Computed values

Formula; Space group; System; Functional; Remark; Density of states within about 0.4 eV of the Fermi energy [states/eV per atom]
TiTaPtAl3; Amm2; -; WC; -; 0.486
Ti₆ZnBi; P6̄m2, no. 187; lead-for-bismuth substitution, 1 of 6 replaced; optB88-vdW; doubtful: the average over energy may be far from the value at the Fermi level itself, and can even change the other way; 1.225